DFT results

[r2SCAN+rVV10] CrSbS2 [Pc]: number of 3d electrons per chromium atom in filled states = 4.7, occupied Cr 3d band center relative to the Fermi level = -2.83 eV, number of 5s electrons per antimony atom in filled states = 1.8, occupied Sb 5s band center relative to the Fermi level = -8.97 eV, number of 5p electrons per antimony atom in filled states = 2.8, occupied Sb 5p band center relative to the Fermi level = -3.45 eV